{"compound": "α-phase Al2O3(0001), bare before modification, O replaced by 2 Cl, 5.1 per nm²", "system": "recoil ejection of AlCl from the surface, kick along the outward normal to the group fragment of 1 Al and 1 Cl as a whole with ligands that it shared with its neighbours, which has 2 Al-O, 2 Al-Cl and 1 Cl-Al bonds to the surface and whose Al lies 4.32 Å below the highest atom, 1.37 nm² cell at 0 K, one trajectory after a recoil of 9.972 eV", "method": "r2SCAN molecular dynamics", "remark": "may be off, as the trajectory didn't conserve energy well", "ΔE_pot at 9.49 fs [eV]": 1.62, "ΔE_pot at 21.61 fs [eV]": 3.70, "ΔE_pot at 35.12 fs [eV]": 4.94, "ΔE_pot at 53.47 fs [eV]": 6.26, "ΔE_pot at 87.62 fs [eV]": 5.69, "ΔE_pot at 124.42 fs [eV]": 5.42}
{"compound": "amorphous In-Zn-O with In:Zn = 1:1", "system": "O atom (bonded to 3 In and 1 Zn; 3.69 Å from the defect) at interstitial H (charge -1; as a hydroxyl; nearest metals Zn at 2.5 Å, In at 2.6 Å, In at 2.8 Å, Zn at 2.8 Å and In at 3.5 Å)", "method": "DFT (r2SCAN)", "remark": "not checked against measurements; a learned potential made the glass; it may ionize in a larger cell; metals trap two of the electrons, and in HSE06 such forms are almost never as stable as charge +1; includes a lasting rearrangement of the glass; without the cell's charged background, about 0.2 eV higher per unit of positive charge; with the core hole its sign may differ", "initial-state chemical shift of the O 1s binding energy from its mean in the defect-free film [eV]": 0.41, "defect-induced initial-state shift in the O 1s binding energy of the same atom [eV]": 0.07}
{"compound": "amorphous Ga-Zn-O with Ga:Zn = 5:1", "system": "Ga atom (bonded to 5 O; 3.24 Å from the defect) at an O vacancy with one H 3.9 Å away (charge +1; as H on metal; the missing O was bonded to 3 Ga; the metals nearest to the vacant site are Ga at 1.8 Å, Ga at 2.1 Å, Ga at 2.4 Å, Ga at 2.9 Å and Ga at 3.2 Å)", "method": "DFT (r2SCAN)", "remark": "such values missed their lab check; a learned potential made the glass", "quadrupole interaction constant C_Q of the ⁷¹Ga nucleus [MHz]": -14.6, "electric-field-gradient (EFG) asymmetry η": 0.40}
{"compound": "zinc-blende SiGe", "system": "Sn at the Ge position neighboring a vacancy on the Si sublattice, ordered alloy phase, net charge +1, electron spin 1/2, defect symmetry ≈ Cs", "method": "hybrid DFT (HSE06)", "remark": "sensitive to the k-mesh", "spin population summed over all Ge atoms [electrons]": 0.66, "spin population summed over all Si atoms [electrons]": 0.35, "spin population summed over all Sn atoms [electrons]": -0.01}